DFT results

Q: What does ωB97M-V//r2SCAN+rVV10 give for the reaction C2H5* + H* → C2H6(g) (recombinative desorption) at the two atoms of one dimer (In-C2H5 and P-H) on otherwise clean (2×4)-reconstructed (001) surface of InP with mixed dimers (2.77 nm² cell) (remark: not checked against measurements; the surface rearranged as it relaxed)?
A: The ΔE to the non-interacting products (reaction energy) is -0.06 eV, the surface reaction energy excluding product desorption is -0.28 eV and the product desorption energy is 0.22 eV.